Calculated properties

## amorphous In-Ga-Zn-O (In:Ga:Zn = 1:1:2), O atom (bonded to 1 Ga and 2 Zn; 3.87 Å from the defect) at interstitial H (charge +1; as a hydroxyl; nearest metals Zn at 2.6 Å, In at 2.6 Å, In at 2.8 Å, Zn at 2.8 Å and Ga at 3.0 Å)
r²SCAN results
remark: not checked against measurements; a learned potential made the glass; without the cell's charged background, about 0.2 eV higher per unit of positive charge; with the core hole its sign may differ
O 1s XPS binding energy shift (initial-state approximation) referenced to the mean of all O sites in the defect-free film: -0.24 eV
initial-state O 1s core-level binding energy shift relative to the same atom in the defect-free structure: -0.07 eV

## pristine Ru(0001), (benzene)(1,3-cyclohexadiene)ruthenium adsorbed on a full inhibitor layer of butanethiol (bound by BuSH → C4H9S* + ½ H2; 5.7 per nm²), less one molecule per cell,, 1.57 nm² cell
optB88-vdW//r2SCAN+rVV10 results
remark: not checked against measurements
molecular adsorption energy, E(surface + molecule) − E(surface) − E(molecule): -0.85 eV

## amorphous In-Ga-Zn oxide (In:Ga:Zn = 1:3:6), O atom (neighbours Ga at 1.90 Å (which has 3 O), Zn at 1.96 Å (3 O), Zn at 2.02 Å (4 O), In at 2.31 Å (6 O); 2.3 Å from the defect) at an O vacancy holding one H (charge 0; as H on metal; the missing O was bonded to 2 In, 1 Ga and 1 Zn; nearest metals In at 1.9 Å, Zn at 2.0 Å, Ga at 2.6 Å, In at 2.6 Å and Zn at 3.0 Å)
HSE06 on r2SCAN geometries results
remark: a learned potential made the glass; this form is never the stable one in HSE06
s-channel spin population in the atom's projector augmented-wave sphere: 0.007 electrons
p component of the local spin magnetization in the PAW sphere: 0.056 electrons

## HfO4Zr (Pc, #7), Au incorporated on the Hf sublattice (Au_Hf), an ordered alloy, in its lowest form at each charge
HSE results
remark: the supercell may bias an open shell's anisotropy; not checked against measurements
CTL (0/-1) referenced to the valence band edge, cell volume changed hydrostatically by -1.5%: 1.475 eV
CTL (0/-1) referenced to the valence band edge, cell volume changed hydrostatically by +1.5%: 1.492 eV
defect level E(0/-1) − Ev, (001) biaxial strain of -2%: 1.370 eV
defect level E(0/-1) − Ev, (001) biaxial strain of +2%: 1.586 eV
CTL (0/-1) referenced to the valence band edge at -1% strain, uniaxial loading along [100]: 1.464 eV
CTL (0/-1) referenced to the valence band edge at +1% strain, uniaxial loading along [100]: 1.502 eV

## monoclinic HfO2 (P21/c, #14), Ag incorporated on the Hf sublattice (Ag_Hf), net spin 1 μB at charge 0 and 0 μB at charge -1
HISS results
remark: one charge is never the lowest (negative U); the host also self-traps holes; such barriers missed their lab check, and real ones can be far lower
nonradiative hole capture barrier in the Marcus approximation, charge state -1 before capture: 0.00 eV

## zinc blende Al0.75Sc0.25N with Lu on 12.5% of the cation sites, stress-free, one quasi-random Al30Sc12Lu6N48 cell
HSE06 on r2SCAN+rVV10 geometries results
remark: not checked against measurements
ΔE vs. wurtzite (B4): 127.5 meV per formula unit

## hydrogenated amorphous silicon-carbon alloy (a-SiC:H) with 42 at.% H (model composition Si40C44H60), reaction Si-C + NH3 → Si-NH2 + H-C of one molecule with one Si-C bond, mean over 3 typical bonds
r2SCAN+rVV10 results
remark: this method missed its lab check on reaction energies; the glass is a bond-switching model
reaction energy ΔE referenced to the isolated molecule and the bare glass, negative if favorable: 1.80 eV

## Ti(CH3C(CH2)CH3)(N(CH3)2)2Cl adsorbed on Al-terminated γ-TiAl(110)
rev-vdW-DF2 results
remark: this method missed its lab check; some starts fell apart, so it may be short-lived
formation energy relative to Ti(s), CH4(g), NH3(g), HCl(g) and H2(g): 2.56 eV

## gas-phase ion-pair formation e⁻ + n-C5H12 → CH3CH2CHCH2CH3⁺ + H⁻ + e⁻, parent molecule: pentane
r2SCAN-D4//ωB97X-D3(BJ) results
remark: not checked against measurements
reaction threshold energy from thermochemistry at 0 K: 10.39 eV

## amorphous MoO3 with 4.1 OH per nm² (a model of molybdenum's native oxide), full inhibitor layer of pyridine (bound by pyridine → C5H4N* + H*), 1.46 nm² cell, 2.0 molecules per nm²
HSE06-D3(BJ)//r2SCAN+rVV10 results
remark: r2SCAN+rVV10 missed its lab check on layers' densities and losses; its electronic state is in doubt; not fully relaxed; one more molecule would fit; one patch of a glass that a learned potential made; sensitive to the site; some protons have moved; this layer may not form
mean ΔE_rxn per molecule: -1.77 eV
ΔE for re-adding the most weakly bound molecule to the layer: -1.81 eV

## Pca2_1 HfO2 with 12.5 cat.% Al filling consecutive cation layers one by one along the a axis and compensating V_O on 3.12% of O sites, stress-free, Hf28Al4O62 cell
HSE results
remark: not checked against measurements; the polar phase is strongly distorted
unit-cell dimension a: 5.273 Å
lattice constant b: 4.998 Å
c-axis lattice parameter: 5.061 Å

## HfCl(OH)2⁺ formation via neutral loss of OH from HfCl(OH)3⁺ in the gas phase
ωB97M-V//ωB97X-D3(BJ) results
remark: not checked against measurements
energy of dissociation at 0 K: 1.95 eV

## reactant complex (RC) of the protolysis RhCl3(g) + HCOOH(g) → Rh(HCOO)Cl2(g) + HCl(g), singlet
r2SCAN-D4//ωB97X-D3(BJ) results
remark: not checked against measurements; a ground state's spin is unsure
ΔH_298 with respect to the isolated reactants: -110.4 kJ mol⁻¹

## clean TiN(100), reaction [C3H7O]* + Ru(EtCp)2 → EtCp* + [C3H7O]Ru(EtCp) (Ru(EtCp)2 = bis(ethylcyclopentadienyl)ruthenium) at a full inhibitor layer of isopropanol (bound by iPrOH → C3H7O* + ½ H2; 5.0 per nm²), 1.78 nm² cell, gas at 10 Pa
transition-state theory on r2SCAN+rVV10 results
remark: not checked against measurements; from a constrained structure, not a true saddle; with estimated vibrations
log10 of the fraction of impinging molecules that react at 250 °C: -84.4

## Al[N(CH3)2]2Br adsorbate on the Al-terminated Al3Ti(110) slab
detailed balance with unit sticking on r2SCAN+rVV10//rev-vdW-DF2 results
remark: the same calculation in rev-vdW-DF2 missed its lab check on binding energies
log10 of the desorption rate constant in s⁻¹ at 200 °C: -11.6
log10 of the desorption rate constant in s⁻¹ at 300 °C: -6.2
log10 of the desorption rate constant in s⁻¹ at 400 °C: -2.4

## HfF4(100) with one added HfF4 unit, ligand transfer F* + TiCl4 → Cl* + TiFCl3, which hands Cl to the added Hf atom (originally bonded to 6 F), 1.52 nm² cell
transition-state theory on RPBE//r2SCAN+rVV10 results
remark: r2SCAN+rVV10 missed its lab check on barriers; a higher saddle may lie on the way; the products lie above the transition state
log10 of the pseudo-first-order rate constant in s⁻¹ per free site, from the gas at 1 Torr and 350 °C: -5.4